Crystal  Functional  Remark  Base-10 logarithm of the forward reaction rate constant in s⁻¹ at 200 °C  Base-10 logarithm of the forward reaction rate constant in s⁻¹ at 300 °C  Base-10 logarithm of the forward reaction rate constant in s⁻¹ at 400 °C  log10(k<sub>rev</sub>/s⁻¹) at 300 °C, per site at unit coverages
bond scission of adsorbed CH<sub>3</sub>N that gives CH<sub>3</sub>* and N* on ruthenium (0001)  harmonic transition-state theory on r²SCAN+rVV10//rev-vdW-DF2  the same calculation in rev-vdW-DF2 missed its lab check on barriers  -1.9  0.8  2.7  -3.7
reaction MoH2(Cp)* → MoH2* + (Cp)* on Mo(110)  harmonic transition-state theory on rev-vdW-DF2  this method missed its lab check on barriers  9.7  10.2  10.6  10.1